When a surface Al atom (bonded to 4 O, and to C of the adsorbate; 1.7 Å below the adsorbate-free surface's top heavy atom) beside intact adsorbed 1,3-dimethylimidazol-2-ylidene on amorphous Al2O3 with 7.2 OH per nm² (coverage 0.90 per nm²) is calculated with PBEsol ΔSCF on r²SCAN+rVV10 geometries (remark: one small patch, and a learned potential made the glass; the surface is metastable, as it has a lower form; its calibration, in a metal, may not carry over), the BE(Al 2p3/2) relative to E_vac of the surface prior to adsorption (single-line experimental calibration) is 79.29 eV.
When a surface Al atom (bonded to 6 Ni and 2 Al, and to 2 F of the adsorbate; 0.3 Å above the adsorbate-free surface's top heavy atom) beside reacted F2 (split into 2 × F (on Al)) on bare NiAl (110) substrate (1.08 nm⁻² coverage) is calculated with RPBE ΔSCF on r²SCAN+rVV10 geometries (remark: its lab check passed, but had no case like this; its calibration, in a metal, may not carry over; other products may be lower), the Al 2p3/2 BE (vs. EF, one-point calibration to experiment) is 73.62 eV.
We ran RPBE ΔSCF on r²SCAN+rVV10 geometries on an Al atom (bonded to 3 Cl, and to 3 Cu of the surface) of intact adsorbed AlCl3 on bare (111)-oriented copper surface (1.14 nm⁻² coverage) (remark: its lab check passed, but had no case like this; its calibration, in a metal, may not carry over) and found that its Al 2p3/2 BE (vs. EF, one-point calibration to experiment) is 73.85 eV.
When a surface Al atom (bonded to 3 N, and to O of the adsorbate; 0.1 Å below the adsorbate-free surface's top heavy atom) beside intact adsorbed iPrOH on bare AlN (10-10) substrate (1.08 nm⁻² coverage) is calculated with HSE06 ΔSCF on r²SCAN+rVV10 geometries (remark: its lab check passed, but had no case like this; its calibration, in a metal, may not carry over; at best metastable, as a reacted form is lower), the BE(Al 2p3/2) relative to E_vac of the surface prior to adsorption (single-line experimental calibration) is 78.02 eV.
We ran RPBE ΔSCF on r²SCAN+rVV10 geometries on a surface Al atom (bonded to 6 Ru and 4 Al, and to Cl of the adsorbate; 0.1 Å below the adsorbate-free surface's top heavy atom; one of 3 alike) beside reacted Si2Cl6 (split into Cl3Si2 (on Ru) and 3 × Cl (on Al and Ru)) on bare RuAl(110) (coverage 1.00 per nm²) (remark: its lab check passed, but had no case like this; its calibration, in a metal, may not carry over; other products may be lower) and found that its Al 2p3/2 BE (vs. EF, one-point calibration to experiment) is 72.31 eV.
When an Al atom (in C4H10Al; bonded to 2 C, and to 3 Co of the surface) of reacted AlEt3 (split into C4H10Al (on Co) and C2H5 (on Co)) on bare (0001)-oriented cobalt surface (1.19 nm⁻² coverage) is calculated with PBEsol ΔSCF on r²SCAN+rVV10 geometries (remark: its lab check passed, but had no case like this; its calibration, in a metal, may not carry over; other products may be lower), the Al 2p3/2 BE (vs. EF, one-point calibration to experiment) is 72.19 eV.
We ran PBEsol ΔSCF on r²SCAN+rVV10 geometries on an Al atom (in AlCl2H5HfN3; bonded to 2 N and 2 Cl) of the adsorbed product of the step Hf-N-H* + AlCl3 → Hf-N-AlCl2* + HCl (earlier: HfCl4 binds at N-H and loses Cl as HCl, then NH3 replaces the grafted group's Cl with NH2, releasing HCl (three times)) on NH2- and NH-covered beta-phase Si3N4(0001) (6.0 and 6.0 per nm², respectively) (0.67 nm⁻² coverage) (remark: its lab check passed, but had no case like this; its calibration, in a metal, may not carry over; the product may have lower forms) and found that its BE(Al 2p3/2) relative to E_vac of the surface prior to adsorption (single-line experimental calibration) is 77.29 eV.
We ran r²SCAN ΔSCF on r²SCAN+rVV10 geometries on an Al atom (in C4H9AlO; bonded to O and C, and to 2 O of the surface) of the adsorbed product of the step O-AlMe(OiPr)* + H → O-AlMe(OCMe2)* + H2 (earlier: AlMe2(OiPr) monomer binds at O-H and loses Me as CH4) on α-cristobalite SiO2(101) with 4.9 single silanols per nm² (coverage 0.61 per nm²) (remark: its lab check passed, but had no case like this; its calibration, in a metal, may not carry over; the product may have lower forms) and found that its BE(Al 2p3/2) relative to E_vac of the surface prior to adsorption (single-line experimental calibration) is 79.53 eV.
We ran HSE06 ΔSCF on r²SCAN+rVV10 geometries on an Al atom (bonded to 3 Cl, and to O of the surface) of intact adsorbed AlCl3 on bare MgO (100) substrate (0.71 nm⁻² coverage) (remark: its lab check passed, but had no case like this; its calibration, in a metal, may not carry over) and found that its BE(Al 2p3/2) relative to E_vac of the surface prior to adsorption (single-line experimental calibration) is 79.22 eV.
We ran PBEsol ΔSCF on r²SCAN+rVV10 geometries on an Al atom (in CH3AlCl; bonded to C and Cl, and to 2 O of the surface) of reacted AlMe2Cl (split into CH3AlCl (on O) and CH3 (on O)) on pristine am-InGaZnO4 surface (0.86 nm⁻² coverage) (remark: its lab check passed, but had no case like this; one small patch, and a learned potential made the glass; its calibration, in a metal, may not carry over; other products may be lower) and found that its BE(Al 2p3/2) relative to E_vac of the surface prior to adsorption (single-line experimental calibration) is 79.54 eV.
We ran PBEsol ΔSCF on r²SCAN+rVV10 geometries on a surface Al atom (bonded to 6 Al, and to 2 O of the adsorbate; 0.2 Å above the adsorbate-free surface's top heavy atom) beside reacted O3 (split into 3 × O (on Al)) on bare Al(111) (coverage 0.91 per nm²) (remark: its lab check passed, but had no case like this; other products may be lower) and found that its Al 2p3/2 BE (vs. EF, one-point calibration to experiment) is 73.53 eV and its Al 2p3/2 relative binding energy (substrate line set to zero) is 0.89 eV.
We ran r²SCAN ΔSCF on r²SCAN+rVV10 geometries on an Al atom (in CH3Al; bonded to C, and to 3 Ru of the surface) of reacted AlMe2Cl (split into CH3Al (on Ru), CH3 (on Ru) and Cl (on Ru)) on bare Ru(0001) (coverage 0.99 per nm²) (remark: its lab check passed, but had no case like this; its calibration, in a metal, may not carry over; other products may be lower) and found that its Al 2p3/2 BE (vs. EF, one-point calibration to experiment) is 72.16 eV.
When an Al atom (in C2H6Al; bonded to 2 C, and to Cl of the surface) of reacted AlMe3 (split into C2H6AlCl (with Cl from the slab, with no bond to the surface) and CH3 (on Si)) on Si(111), with one Cl on each top Si atom (coverage 0.87 per nm²) is calculated with PBEsol ΔSCF on r²SCAN+rVV10 geometries (remark: its lab check passed, but had no case like this; its calibration, in a metal, may not carry over; other products may be lower), the BE(Al 2p3/2) relative to E_vac of the surface prior to adsorption (single-line experimental calibration) is 79.12 eV.